Calculated properties

At the r2SCAN meta-GGA level, cubic LiPdAl2 (space group Fm-3m) shows a density of states within about 0.2 eV of the Fermi energy of 0.216 states/eV per atom, a mean magnitude of the group velocity on the Fermi surface of 11.12 10⁵ m/s, a direction-averaged ωp of 7.254 eV and a ρ0λ averaged over transport directions of 10.85 10⁻¹⁶ Ω m².

According to vdW-DF3-opt1, CsBeAs (space group P63/mmc) has a longitudinal sound velocity vl (polycrystalline) of 4.143 km s⁻¹, a transverse wave speed cT in a polycrystalline solid of 2.530 km s⁻¹ and a Debye temperature from elastic constants of 282.0 K.

According to MACE-MPA-0 (machine-learned potential), tetragonal BaLaCuO4 (space group I4mm) (ε_biax = +1% in the (001) plane) (remark: without LO-TO splitting) has a top zone-centre optical mode of 501 cm⁻¹.

According to DFT (PBEsol), orthorhombic CdHg2SSe2 (space group Cmc21) has an incompressibility of 54 GPa.